PBE predicts that Sc4In3N7 (C2/m) (+2% uniaxial strain along [010]) has an average volume per atom of 12 Å³/atom.
PET-OMAD-S (machine-learned potential) gives cubic KNbH$_{3}$ (Pm$\bar{3}$m) an average volume per atom of 12 Å³/atom.